DFT results

compound; symmetry; functional; remark; energy of mixing from Ba3Y4O9 and Ba3La4O9 in the R3 structure [meV/atom]
Ba3La2Y2O9; R3; r2SCAN+D3(BJ); doubtful: it includes the strain energy of another functional's geometry; -5.260